Calculated properties

slab model of the monoclinic ZrO2 (111) surface (P21/c, free-standing, 2 cation layers), bare by r2SCAN on r2SCAN+rVV10 geometries (remark: not checked against measurements) → γ_surf (mean of both faces) 1.31 J/m², ΔE_tot w.r.t. the bulk P21/c phase 1012.3 meV per cation, magnitude of the vacuum-level offset between the two faces 0.00 eV
slab model of the monoclinic HfO2 (001) surface (P21/c, free-standing, 6 cation layers), with 1 × (O replaced by 2 F) on each face per 26 Å² cell by PBEsol on r2SCAN+rVV10 geometries (remark: not checked against measurements) → γ_surf (mean of both faces, relative to the crystal and free HF and H2O at 0 K) 0.06 J/m², energy with respect to the bulk monoclinic (P21/c) phase and isolated HF and H2O molecules at 0 K 16.5 meV per cation, reaction energy relative to the bare film per O replaced by 2 F, consuming HF and releasing H2O (negative if favorable) -2.697 eV, magnitude of the vacuum-level offset between the two faces 0.00 eV